Within LDA, ZrSnSiGeO8 [I-4m2] is found to have an energy of mixing ΔE_mix (reference states: Sn₂SiGeO₈ and Zr₂SiGeO₈, both in space group I4̄m2) of -2.458 meV/atom.